Calculated properties

When rhombohedral KNbO₃ is calculated with r2SCAN, the effective mass of electrons is 1.03 m_e.

When Li₃YN₂ (P3̄m1, #164) is calculated with r2SCAN, the effective mass of electrons is 0.51 m_e.

When SmAgSe₂ (P3m1, #156) is calculated with r2SCAN+rVV10, the effective mass of electrons is 0.86 m_e.

When chalcopyrite ZnSnP₂ is calculated with r2SCAN, the effective mass of electrons is 0.11 m_e.

We ran r2SCAN on KAgSe (P4/nmm, #129) and found that its effective mass of electrons is 0.20 m_e.

When NaBa2AgH6 (P4/mmm) is calculated with r2SCAN, without spin-orbit coupling, the effective mass of electrons is 0.53 m_e.

When PbCN₂ (C2/m, #12) is calculated with r2SCAN+rVV10, the effective mass of electrons is 0.64 m_e.

We ran r2SCAN+rVV10 on orthorhombic SiSe₂ and found that its effective mass of electrons is 0.69 m_e.

We ran r2SCAN+rVV10 on Rb₂Sn₂O₃ (Pmmn, #59) and found that its effective mass of electrons is 0.48 m_e.

When cristobalite-type PON (I2₁2₁2₁, #24) is calculated with r2SCAN, the effective mass of electrons is 0.80 m_e.

We ran r2SCAN on thortveitite-type In₂Ge₂O₇ and found that its effective mass of electrons is 0.27 m_e.

We ran r2SCAN on BiSCl (Pnma, #62) and found that its effective mass of electrons is 0.33 m_e.

We ran r2SCAN on rutile-type ZrO2 (P42/mnm) and found that its effective mass of electrons is 0.99 m_e.

When BaSrHfZrO₆ (F4̄3m, #216) is calculated with r2SCAN, the effective mass of electrons is 0.54 m_e.

When chalcopyrite AgGaSe₂ (I4̄2d, #122) is calculated with r2SCAN, the effective mass of electrons is 0.11 m_e.

We ran r2SCAN on K₂InAlS₄ (I4̄, #82) and found that its effective mass of electrons is 0.43 m_e.